SiO2 (Cc), (010) surface, 8.7 Å film / HSE06@PBE / electron affinity: 4.05 eV [measured: SiO2 (phase not stated): electron affinity = 0.9 eV]
NbNO(110) surface (No. 109), 8.4 Å film / GGA-PBEsol / electron affinity: 4.62 eV
Zn₅S₃Se₂(11-20) surface (No. 160), 5.8 Å film / GGA-PBEsol / electron affinity: 3.55 eV
wurtzite AlP (P63mc), (10-10) surface, 6.7 Å film / GGA-PBE / electron affinity: 3.91 eV
hexagonal-diamond Ge(0001) surface (No. 194), 6.6 Å film, hydrogen-capped / GGA-PBEsol / electron affinity: 3.99 eV
In₂PSb(11-20) surface (No. 160), 4.4 Å film / PBEsol+D3(BJ) / electron affinity: 3.47 eV
GeSi3 (R3m), (11-20) surface, 3.9 Å film, hydrogen-capped / GGA-PBEsol / electron affinity: 2.97 eV
CsTlClI (P4mm), (110) surface, 6.8 Å film / r2SCAN+D3(BJ) / electron affinity: 1.31 eV
HfSSe (No. 156), ultrathin sheet, 4 layers / HSE06@PBE (remark: doubtful) / electron affinity: 4.82 eV
skippenite (Bi₂Se₂Te) (No. 166), ultrathin sheet, 2 layers / GGA-PBE / electron affinity: 4.80 eV
In3PAsSb (Imm2), (010) surface, 4.4 Å film / PBEsol+D3(BJ) / electron affinity: 3.68 eV
InGaAl₂N₄(100) surface (No. 82), 11.4 Å film / HSEsol / electron affinity: 4.28 eV
GaAlN₂(11-20) surface (No. 156), 9.4 Å film / HSE / electron affinity: 3.01 eV
6H-ZnS(10-10) surface (No. 186), 7.6 Å film / PBE+D4 / electron affinity: 4.05 eV [measured: ZnS (zincblende, F-43m): electron affinity = 3.9 eV]
alumotantite (AlTaO₄), (010) slab, 16.9 Å film / AM05 / electron affinity: 3.74 eV
InGaZnO₄(11-20) surface (No. 160), 4.9 Å film / GGA-PBEsol / electron affinity: 4.64 eV
Sb₄Se₃Te₃ (No. 8), ultrathin sheet, 1 layer / HSE06@PBE (remark: doubtful) / electron affinity: 4.42 eV
rhombohedral Bi(0001) surface (No. 166), 3.9 Å film / LDA / electron affinity: 4.42 eV
rutile SnO2 (P42/mnm), (001) surface, 8.0 Å film / HSE06@PBE / electron affinity: 5.64 eV [measured: SnO2 (P42/mnm): electron affinity = 4.3 eV]
Li₃Zn₂SbO₆(010) surface (No. 12), 4.6 Å film / PBE0@PBE / electron affinity: 2.74 eV
Al₂SeS (No. 164), ultrathin sheet, 2 layers / HSE06@PBE / electron affinity: 3.89 eV
AlSb(110) surface (No. 216), 11.0 Å film / PW91 / electron affinity: 4.26 eV [measured: electron affinity = 3.65 eV (single crystal, (110) face, photoelectric threshold minus gap)]
InAs, (110) film, about 13 Å thick, with Sb for the outermost As / r²SCAN / electron affinity: 4.03 eV
cotunnite HfO2 (Pnma), (001) surface, 9.8 Å film / r²SCAN / electron affinity: 3.55 eV [measured: HfO2 (phase not stated): electron affinity = 2.7 eV]
CaCl₂ (No. 166), ultrathin sheet, 1 layer / LDA / electron affinity: 2.64 eV
ZnSiN2 (R3m), (11-20) surface, 4.5 Å film / HSE06@PBE / electron affinity: 4.15 eV
AsSbCl₃I₃ (No. 143), ultrathin sheet, 1 layer / r2SCAN+rVV10 (remark: doubtful) / electron affinity: 3.87 eV
ZnBi₂Se₄, ultrathin sheet / r²SCAN / electron affinity: 4.54 eV
SnGe4SeTe4 (R3m), (11-20) surface, 4.2 Å film / r²SCAN / electron affinity: 3.96 eV
Cs2TiBrICl4 (I4mm), (100) surface, 14.8 Å film / r²SCAN / electron affinity: 4.80 eV
alpha-SnO (No. 129), ultrathin sheet, 4 layers / PBE+D3(BJ) / electron affinity: 3.92 eV [measured: SnO (P4/nmm): electron affinity = 3.8 eV (printed film about 4 nm thick, UPS)]
SiGe(11-20) surface (No. 187), 7.8 Å film, hydrogen-capped / PBEsol0 / electron affinity: 2.69 eV